Sc-doped tetragonal (P42/nmc) ZrO2 with Sc on 6.25% of cation sites and compensating vacancies on 1.56% of O sites, epitaxially strained to the (001) plane of the polar phase at -2% biaxial strain, in its own lowest-energy orientation, single Zr30Sc2O63 SQS | HSE06 on r2SCAN+rVV10 geometries (remark: not checked against measurements) | computed E_gap (counting any defect levels): 5.57 eV
Ir(CH3NC(CH2)NCH3) adsorbed on Si-terminated IrSi(011) (axes b < a < c) | rev-vdW-DF2 | sum of net atomic Bader charges over the adsorbate: -1.78 e | change in work function due to adsorption of one adsorbate per 1.57 nm²: -0.57 eV | upper end of the adsorbate's harmonic vibrational spectrum: 3053 cm⁻¹
B27-TiB, (100) single crystal, in-plane transport perpendicular to [010], fully diffuse surface scattering (p = 0) | r2SCAN + a Boltzmann size-effect model (remark: not checked against measurements; its bulk resistivity comes from a calculation that missed its lab check) | resistivity at 295 K for a film thickness of 5 nm: 34.9 micro-ohm cm | resistivity at 295 K for a film thickness of 10 nm: 28.5 micro-ohm cm | resistivity at 295 K for a film thickness of 20 nm: 25.1 micro-ohm cm
one cobalt atom on free-standing monolayer 1H-MoTe2 with oxygen in place of one tellurium of the upper face, at the preferred binding site | r2SCAN+rVV10 | shortest Co–Te interatomic distance: 2.52 angstrom
O-covered Ge(100) at 0.8 O atoms/nm², starting from the clean p(2×2) buckled-dimer surface, reaction H2O(g) → O(surface) + H2(g), 1.28 nm² surface cell | RPBE//r2SCAN+rVV10 (remark: r2SCAN+rVV10 missed its lab check on metals; a rebuilt layer, which a real surface needn't reach) | ΔE_r averaged over coverage from 0 to this value: 0.30 eV
Ni-substituted polar orthorhombic HfO2 with Ni on 9.38% of cation sites and 4.69% of the O sites vacant to compensate it, 0 GPa, one Hf29Ni3O61 quasirandom supercell, spatially uniform +P to −P switching, cross-plane oxygen motion through Pbcm | HSE06 on r2SCAN+rVV10 geometries | computed E_gap (at the transition state): 4.00 eV
a-Al2O3/a-Si3N4 interface with a nearby nitrogen vacancy, at a depth of 0.2 Å in amorphous Si3N4 from interface 2, with 2 Al and 2 Si nearest neighbors | HISS (remark: one site in one model; the defect moves or rebonds away from this site; includes a wider rearrangement of the stack; the same calculation in HSE06 missed its lab check) | Hubbard U of the defect level, U_eff, with q = +1 as the middle charge state: 0.47 eV
cristobalite-like GeSe2 in I-42d, Cr on Ge's site, in the growth that favours it most, with chemical potentials relative to the elements of -2.11 eV for Cr and -0.9 eV for Ge | r2SCAN+rVV10 with HSE06 band edges (remark: not checked against measurements) | defect formation energy at the valence band maximum (q = +2): 1.48 eV | defect formation energy at the valence band maximum (q = +1): 1.00 eV | defect formation energy at the valence band maximum (q = 0): 1.28 eV | defect formation energy at the valence band maximum (q = -1): 2.49 eV | defect formation energy at the valence band maximum (q = -2): 4.56 eV | defect formation energy with E_F halfway between the VBM and CBM: 1.28 eV
PF3 adsorbed on the Al-terminated RuAl(100) surface precovered with 7.4 Al atoms/nm², surface cell area 1.07 nm² | rev-vdW-DF2 (remark: this method missed its lab check on clean surfaces; an adsorbate has partly split; an adsorbed state may be short-lived) | weakening of adsorption relative to the clean surface (positive if weaker): 1.18 eV
gaseous ZrMe2 | PBE0-D3(BJ) (remark: a ground state's spin is unsure) | total dipole moment: 0.64 D | E_HOMO: -4.67 eV | computed HOMO-LUMO separation: 3.19 eV | vibrational zero-point energy: 173.1 kJ/mol | standard absolute molar entropy, 298 K: 328 J/(mol K) | harmonic wavenumber of the strongest infrared band: 514 cm⁻¹
the gas-phase dissociation FeBr(CO)⁺ → FeBr⁺ + CO | ωB97M-V//ωB97X-D3(BJ) (remark: not checked against measurements) | E_diss at 0 K: 1.29 eV
a-Ta2O5 with an OH site density of 4.7 sites/nm², reaction O-H* + HfCl4 → O-HfCl3* + HCl, 1.27 nm² supercell | optB88-vdW//r2SCAN+rVV10 (remark: not checked against measurements; one patch of a glass that a learned potential made; other bonds change too; the slab has a lower form) | overall energy change of reaction from isolated reactants to isolated products: -1.43 eV | desorption energy E_des of the gas-phase product: 0.33 eV
clean Ge(111)-(2×2) with adatoms, neutral C atom on Ge's site, 1.66 nm² surface cell | RPBE//r2SCAN+rVV10 (remark: r2SCAN+rVV10 missed its lab check) | segregation energy from the sixth atomic layer to an adatom's place (negative if favourable): 1.37 eV | segregation energy from the sixth atomic layer to the top atomic layer (a site that bears an adatom) (negative if favourable): 0.41 eV | segregation energy from the sixth atomic layer to the top atomic layer (a threefold site) (negative if favourable): -0.11 eV | segregation energy, 6th atomic layer → 2nd atomic layer (negative = favourable): -0.24 eV | segregation energy from the 6th to the 3rd atomic layer, negative if favorable: -0.18 eV
individual Sb atom on the (111) surface of Ag | transition-state theory on PBEsol with r2SCAN+rVV10's prefactor (remark: the same calculation in r2SCAN+rVV10 missed its lab check on barriers; only a scale, as the barrier is under 3 kT) | hopping rate per path in the easiest direction at 25 °C: 9.3e+10 s⁻¹ | hopping rate per path in the easiest direction at 100 °C: 1.7e+11 s⁻¹ | hopping rate per path in the easiest direction at 250 °C: 3.2e+11 s⁻¹ | hopping rate per path in the easiest direction at 400 °C: 4.6e+11 s⁻¹
Mo in Im-3m, unsupported (110) film with a thickness of 1.78 nm, made, 8-monolayer film, J ∥ [1-1-1], 300 K | PBEsol + non-self-consistent spin-orbit coupling on rescaled r2SCAN geometries (remark: not checked against measurements) | ballistic Landauer conductance per unit width at μ − E_F = -0.2 eV: 30.1 G₀/nm | ballistic Landauer conductance per unit width at μ − E_F = -0.1 eV: 30.5 G₀/nm | ballistic Landauer conductance per unit width at μ − E_F = +0.1 eV: 32.5 G₀/nm | ballistic Landauer conductance per unit width at μ − E_F = +0.2 eV: 34.5 G₀/nm
amorphous oxide with a metal composition of In:Ga:Zn = 3:1:1, In atom (bonded to 6 O; to 5 O without the defect; 2.61 Å from the defect) at interstitial H (charge +1; as a hydroxyl; nearest metals In at 2.6 Å, In at 2.6 Å, In at 3.0 Å, Ga at 3.2 Å and In at 3.8 Å) | DFT-r2SCAN (remark: not checked against measurements; a learned potential made the glass; without the cell's charged background, about 0.2 eV higher per unit of positive charge; with the core hole its sign may differ) | In 1s binding energy shift in the initial-state approximation, relative to the In mean in the pristine film: 0.12 eV | defect-induced initial-state shift in the In 1s binding energy of the same atom: 0.21 eV